First-principles data

When SrCu5Al7 (Imm2) is calculated with r2SCAN, the volume is 15 Å3/atom.

When sodium zinc antimonide (P4/nmm, #129) is calculated with r2SCAN, the modulus of elasticity in shear is 15 GPa and the modulus of elasticity is 40 GPa.

We ran HSE06 on ErSiO (R-3m) (remark: without spin-orbit coupling) and found that its minimum direct CB1–CB2 splitting near the CBM (HSE06, up to 5 eV) is 0.57 eV.

When Ag2CdSiTeSe3 (Cm, #8) is calculated with HSE06, the E_f is -0.4 eV atom⁻¹.

When LiBa2AlGe2 (Ibam, #72) is calculated with r²SCAN+rVV10, the K0 is 35 GPa.

We ran r2SCAN on W2BeB (Amm2, #38) and found that its computed E_gap is 0.0 eV.

We ran rev-vdW-DF2 on alpha-tin(II) selenide and found that its E_f is -0.5 eV atom⁻¹. Experimentally, it has a formation enthalpy of -92 kJ/mol (298 K).

We ran r2SCAN on DyMoO4Br (P-1, #2) and found that its volumetric mass density is 5.42 g cm⁻³ and its formation energy with respect to competing phases is -21 meV per atom.